Simulation summary

- YWN3 [R3c], uniaxial strain ∥ [11-20]: -2%: r²SCAN calculated direct band gap 1.878 eV
- LiTaRuGe [F-43m]: r²SCAN harmonic mean of the directional hole effective masses 0.580 m₀
- LiZrRhGe [F-43m]: r²SCAN (remark: doubtful) CBM effective mass 4.96 m₀
- BaC2 [C2/c]: r²SCAN (remark: doubtful: two programs disagree under PBEsol) lattice parameter c 8.183 Å
- CsLi5Bi2 [P3m1]: PET-MAD-S 1.6 (machine-learned potential) lowest ω_opt(Γ) (< 0 if imaginary) 25.28 cm⁻¹
- Hf3RuCN3 [Pm-3m], with the lattice vectors of Hf3ZrCN3: r²SCAN magnetic moment 0.00 μB per atom
- Mg2TiO4 [C2/m], with the lattice vectors of Mg2HfO4: r2SCAN+D3(BJ) lowest ω_opt(Γ) (< 0 if imaginary) -285.8 cm⁻¹, mean electronic dielectric constant ε_∞ 3.954, direction-averaged n(0) 1.988 [lab value: unstrained Mg2TiO4 (cubic, Fd-3m): refractive index = 1.959 (at 589 nm)]
- Cd2Al2O5 [Ima2]: GGA-PBEsol (remark: doubtful) harmonic mean of the directional hole effective masses 2.258 m₀
- CsRbCa2As2 [P4mm]: MACE-MPA-0 (machine-learned potential) average volume per atom 35.7 A^3/atom
- SrCu2Si [P63/mmc]: r²SCAN electrical resistivity at 300 K 15.1 μΩ·cm
- Ag2RhO2F [P-3m1]: SOGGA11 lowest ω_opt(Γ) (< 0 if imaginary) -43.38 cm⁻¹
- InGaAlVAs4 [Pm]: GGA-PBEsol isotropic aggregate V_P 4.503 km/s, transverse wave speed c_T in a polycrystalline solid 2.259 km/s, Debye temperature from elastic constants 261.9 K
- Ti2SiAsTe2 [P-4m2]: HSE06+D3(BJ) calculated band gap E_g 0.00 eV
- Cu2InBTe2Se2 [P1]: GGA-PBEsol average volume per atom 22.5 A^3/atom
- OsNO2F6 [Cmmm], at a pressure of 6 GPa: optB88-vdW calculated band gap E_g 0.93 eV
- AlB3P2As2 [P3m1], under biaxial strain of -1% in the (0001) plane: r²SCAN (0001) out-of-plane strain 0.291 %
- Sr2AuO2Br [R-3m]: TASK calculated direct band gap 3.802 eV
- Ga2Al2BSb5 [R3m]: optB88-vdW (remark: doubtful: it includes the strain energy of another functional's geometry) formation energy 0.00 eV atom⁻¹
- Fe2AsPTe2 [P-1]: r²SCAN average volume per atom 17.3 A^3/atom
- Sr2SnO3Se [Ama2]: r²SCAN CBM effective mass 0.36 m₀
- TiPtS2Se2 [P-3m1]: DFT-LDA D(E) averaged from about 0.2 eV below to about 0.2 eV above E_F 0.256 states/eV per atom, G_VRH 42.42 GPa, VRH Young's modulus 103.6 GPa, stiffness matrix element C11 175.3 GPa, stiffness matrix element C12 51.26 GPa, stiffness matrix element C13 30.71 GPa
- LiZn2AlSe4 [I-42m]: vdW-DF2 harmonic mean of the directional hole effective masses 0.445 m₀
- Ca2BiSb2 [Immm], under biaxial strain of +1.2% in the (100) plane: PET-MAD-S 1.6 (machine-learned potential) lowest ω_opt(Γ) (< 0 if imaginary) 52.02 cm⁻¹
- SnSi3O8 [P1]: GGA-PBEsol avg. distance from Si to its 4 NNs 1.626 Å
- HfCuAl [P4/nmm], with the lattice vectors of HfCuSn: GGA-PBEsol D(E) averaged from about 0.2 eV below to about 0.2 eV above E_F 0.717 states/eV per atom, polarization-averaged intraband plasma energy 4.048 eV, in-plane Drude plasma frequency 4.531 eV, unscreened plasma frequency along c 2.846 eV, direction-averaged ρλ 14.01 10⁻¹⁶ Ω m², (ρλ)_ab 11.24 10⁻¹⁶ Ω m²
- Ba2SrCd2 [P-3m1]: AM05 formation energy -0.17 eV atom⁻¹
- GdCuOSe [P4/nmm], uniaxial strain ∥ [100]: +2.25%: HSEsol (remark: without LO-TO splitting) top zone-centre optical mode 509 cm⁻¹
- YCoSn2 [Cmcm]: r²SCAN (remark: without LO-TO splitting) top zone-centre optical mode 205 cm⁻¹
- Mg2Pd3Sb [P-3m1], +2.4% (0001) biaxial strain, out-of-plane dimension fixed: OFR2 D(E) averaged from about 0.2 eV below to about 0.2 eV above E_F 0.353 states/eV per atom, direction-averaged in-plane stress σ_ip (positive for tension) 5.682 GPa
- B19 MoRh, +2.4% [010] uniaxial strain, lateral dimensions fixed: GGA-PBEsol ⟨d_NN⟩ 2.698 Å, smallest first-neighbour distance of rhodium 2.698 Å, maximum distance from Rh to its first-shell neighbors 2.786 Å
- BeTe [P42/mnm], at a pressure of 2 GPa: HSE calculated band gap E_g 2.51 eV [lab value: BeTe (zinc blende, F-43m) at ambient pressure: band gap = 2.8 eV (300 K, indirect, optical reflection)]
- Y6AlGaSe4 [C2/m], +1.5% biaxial strain in the (001) plane, other dimensions held: PET-OMAD-S (machine-learned potential) (remark: without LO-TO splitting) top zone-centre optical mode 286 cm⁻¹